[r2SCAN+rVV10] a bilayer of HfSSe (Se-Hf-S from the bottom) on GaSe in AbbA AbC stacking, sites lettered from the bottom, anions in capitals, strained to a common lattice (remark: not checked against measurements): stacking energy relative to AbbA BcA = 71.11 meV per unit cell, interlayer spacing d (between the facing atomic planes) = 3.840 Å, electrostatic potential jump from the vacuum below to the vacuum above = -28.5 mV